Simulation summary

formula, symmetry, functional, enthalpy of formation [eV/atom]
Rh₄Cr, I4/m, PET-OMat-S (machine-learned potential), -0.06
AuSr₂Sb, Amm2, AM05, -0.83